DFT results

lead zinc telluride (PbZnTe2) (space group P3m1), two-dimensional crystal, 2 ML by r2SCAN+D3(BJ) → hole effective mass (harmonic mean over directions) 0.831 m₀